- Ru(0001) surface covered by a quarter monolayer of oxygen on hcp sites in a (2×2) pattern, reaction Hf(MeCp)2Me(OMe) → Hf(MeCp)2Me* + OMe* (Hf(MeCp)2Me(OMe) = methoxo(methyl)bis(methylcyclopentadienyl)hafnium), 1.01 nm² periodic slab, gas held at 10 Pa: transition-state theory on rev-vdW-DF2//r2SCAN+rVV10 (remark: this method missed its lab check on sticking probabilities; a lower path may exist; crowded by its periodic images; the product can fall back, so it assumes a further step that takes 1 s; with estimated vibrations) log₁₀ of the net reaction rate per surface site (s⁻¹) at 150 °C, side reactions ignored 2.2, log₁₀ of the net reaction rate per surface site (s⁻¹) at 250 °C, side reactions ignored -1.2, log₁₀ of the net reaction rate per surface site (s⁻¹) at 350 °C, side reactions ignored -3.5, log₁₀ of the net reaction rate per surface site (s⁻¹) at 450 °C, side reactions ignored -5.2
- amorphous SiO2 with 4.1 OH per nm², reaction O-H* + AlHMe2 → O-AlHMe* + CH4 (AlHMe2 = hydridodimethylaluminium) at a full inhibitor layer of (dimethylamino)trimethylsilane (bound by SiMe3(NMe2) + H* → SiC3H9* + C2H7N; 2.8 per nm²), less one molecule per cell,, 1.45 nm² cell, gas at 10 Pa: transition-state theory on optB88-vdW//r2SCAN+rVV10 (remark: not checked against measurements; one patch of a glass that a learned potential made; the slab has a lower form; with estimated vibrations) log₁₀ of the net reaction rate per surface site (s⁻¹) at 150 °C, side reactions ignored 2.3, log₁₀ of the net reaction rate per surface site (s⁻¹) at 250 °C, side reactions ignored 1.5, log₁₀ of the net reaction rate per surface site (s⁻¹) at 350 °C, side reactions ignored 1.1
- amorphous HfO2 with 6.7 OH per nm², carrying the product of Ru(chd)(CO)3 → Ru(chd)(CO)2* + CO, reaction Ru(chd)(CO)2* + H2 → RuH(CO)2(chd·H)* (and then RuC8H10O2 leaves to the gas), 1.19 nm² cell, gas at 10 Pa: transition-state theory on r2SCAN+rVV10 (remark: not checked against measurements; a higher saddle may lie on the way; a lower path may exist; an upper limit; one patch of a glass that a learned potential made) log₁₀ of the net reaction rate per surface site (s⁻¹) at 150 °C, side reactions ignored -5.5, log₁₀ of the net reaction rate per surface site (s⁻¹) at 250 °C, side reactions ignored -3.7, log₁₀ of the net reaction rate per surface site (s⁻¹) at 350 °C, side reactions ignored -2.5, log₁₀ of the net reaction rate per surface site (s⁻¹) at 450 °C, side reactions ignored -1.6
- clean W(110) surface, reaction [C4H9S]* + Zr(NMe2)4 → NMe2* + [C4H9S]Zr(NMe2)3 (Zr(NMe2)4 = tetrakis(dimethylamido)zirconium) at a full inhibitor layer of butanethiol (bound by BuSH → C4H9S* + ½ H2; 6.1 per nm²), less one molecule per cell,, 1.48 nm² periodic slab, gas held at 10 Pa: transition-state theory on rev-vdW-DF2//r2SCAN+rVV10 (remark: not checked against measurements; from a constrained structure, not a true saddle; the final products' energy is unknown; the reference layer relaxed to a lower form; with estimated vibrations) log₁₀ of the net reaction rate per surface site (s⁻¹) at 150 °C, side reactions ignored -66.0, log₁₀ of the net reaction rate per surface site (s⁻¹) at 250 °C, side reactions ignored -54.7, log₁₀ of the net reaction rate per surface site (s⁻¹) at 350 °C, side reactions ignored -47.1
- bare TiN(100) surface, reaction RuO4 → RuO3* + O* at a full inhibitor layer of iodoethane (bound by EtI → C2H5* + I*; 1.7 per nm²), less one molecule per cell,, 1.78 nm² periodic slab, gas held at 10 Pa: transition-state theory on rev-vdW-DF2//r2SCAN+rVV10 (remark: not checked against measurements; from a constrained structure, not a true saddle; its electronic state is in doubt; no saddle was found; other bonds change too; with estimated vibrations) log₁₀ of the net reaction rate per surface site (s⁻¹) at 150 °C, side reactions ignored 4.3, log₁₀ of the net reaction rate per surface site (s⁻¹) at 250 °C, side reactions ignored 4.3, log₁₀ of the net reaction rate per surface site (s⁻¹) at 350 °C, side reactions ignored 4.2
- bare Cu(111), reaction Ru(dmpd)2 → C14H21Ru* + H* (by C-H scission; Ru(dmpd)2 = bis(2,4-dimethylpentadienyl)ruthenium), 1.48 nm² cell, gas at 10 Pa: transition-state theory on r2SCAN+rVV10 (remark: this method missed its lab check on sticking probabilities; assumes that the H is carried off) log₁₀ of the net reaction rate per surface site (s⁻¹) at 150 °C, side reactions ignored 0.2, log₁₀ of the net reaction rate per surface site (s⁻¹) at 250 °C, side reactions ignored 0.3, log₁₀ of the net reaction rate per surface site (s⁻¹) at 350 °C, side reactions ignored 0.2, log₁₀ of the net reaction rate per surface site (s⁻¹) at 450 °C, side reactions ignored 0.1